[r2SCAN] O vacancy with added F near the amorphous HfO2/amorphous In3GaZn2O8 interface, d_int = 2.0 Å (in a-HfO2, from interface #1) (remark: one site in one model; shallow levels aren't counted): charge state stable throughout the band gap of amorphous In3GaZn2O8 = 1 e
[r2SCAN] substitutional tungsten (W_In) with additional hydrogen near the a-Al2O3/a-In3GaZn2O8 heterointerface, d_int = 0.3 Å (in a-In3GaZn2O8, from interface #1) (remark: one site in one model; shallow levels aren't counted): charge state stable throughout the band gap of amorphous In3GaZn2O8 = 4 e